DFT results

1. Ba3Nb6Si4O26 (P-62m, no. 189): Meep, on r2SCAN with the gap of HSE06 wire-grid extinction ratio at 193 nm 26.9 dB, wire-grid transmittance at 193 nm 28 %
2. InCl (Fm-3m): Meep, on r2SCAN with the gap of HSE06 wire-grid extinction ratio at 193 nm 14.9 dB, wire-grid transmittance at 193 nm 26 %
3. NbVO4 (C2/m): Meep, on r2SCAN+U with the gap of HSE06 wire-grid extinction ratio at 193 nm 27.9 dB, wire-grid transmittance at 193 nm 18 %
4. Cu3GeS4 (P-43m, no. 215): Meep, on r2SCAN+rVV10 wire-grid extinction ratio at 193 nm 35.6 dB, wire-grid transmittance at 193 nm 26 %
5. MnTe (F-43m, no. 216): Meep, on r2SCAN+rVV10 with the gap of HSE06 wire-grid extinction ratio at 193 nm 36.1 dB, wire-grid transmittance at 193 nm 25 %
6. LuTiTaO6 (P21/c, no. 14): Meep, on r2SCAN with the gap of HSE06 wire-grid extinction ratio at 193 nm 37.6 dB, wire-grid transmittance at 193 nm 20 %
7. MgTe (R3m, no. 160): Meep, on r2SCAN with the gap of HSE06 wire-grid extinction ratio at 193 nm 26.5 dB, wire-grid transmittance at 193 nm 29 %
8. BaBi2O4 (R-3m, no. 166): Meep, on r2SCAN with the gap of HSE06 wire-grid extinction ratio at 193 nm 32.0 dB, wire-grid transmittance at 193 nm 30 %